Calculated properties

SiC (P63/mmc) by HSE -> calculated smallest direct gap 1.594 eV [experiment: SiC (cubic, F-43m): smallest direct gap = 6.0 eV (300 K)]